Computed values

Calculations on YNiSn2 [Cmcm] with DFT-r2SCAN yield an interband contribution to ε_2 at 3 eV of 15 and an interband contribution to ε_2 at 5 eV of 10.
Calculations on Ag₆AlSn [P4/mmm] with DFT-r2SCAN yield an interband contribution to ε_2 at 3 eV of 7.4 and an interband contribution to ε_2 at 5 eV of 4.6.